First-principles data

When Li on Ga's site next to S on O's site in β-Ga2O3 in C2/m (in its lowest form at each charge) is calculated with hybrid DFT (HSE06) (remark: its two charges lie on unlike sites or axes; not checked against measurements), the ε(+2/0) − E_VBM at ΔV/V = -1.5% (hydrostatic) is 2.411 eV, the ε(+2/0) − E_VBM at ΔV/V = +1.5% (hydrostatic) is 2.498 eV, the thermodynamic transition level ε(+2/0) relative to the valence band maximum under -2% biaxial strain in the (001) plane is 2.499 eV, the thermodynamic transition level ε(+2/0) relative to the valence band maximum under +2% biaxial strain in the (001) plane is 2.298 eV and the ε(+2/0) − E_VBM under [100] uniaxial stress at +1% strain is 2.382 eV.